DFT results

Formula	Case	Method	Remark	Result
Tb-doped monoclinic HfO2 (P21/c) with Tb on 6.25% of cation sites and charge-compensating vacancies on 1.56% of O sites	zero external stress, random alloy modelled by one Hf30Tb2O63 SQS	HSE06 on r²SCAN+rVV10 geometries	not checked against measurements; 4f levels left out	calculated band gap (counting any defect levels) 5.41 eV
polar orthorhombic (Pca21) HfO2 with N on 3.12% of the anion sites and H on 3.12% of the anion sites	stress-free, Hf32O60N2H2 cell	PBEsol	not checked against measurements	calculated band gap (counting any defect levels) 3.97 eV
polar o-phase HfO2 (Pca21, No. 29) with Se at an anion-site fraction of 3.12%	mechanically free Hf32O62Se2 cell, single-domain switching by way of Pbcm, oxygen traversing the cation layers	HSE06 on r²SCAN+rVV10 geometries	-	calculated band gap (at the transition state) 3.42 eV
monoclinic (P21/c) Hf0.5Zr0.5O2 with Al on 6.25% of the cation sites and F on 3.12% of the anion sites	stress-free, one quasi-random Hf15Zr15Al2O62F2 cell	HSE06	not checked against measurements	calculated band gap (counting any defect levels) 5.54 eV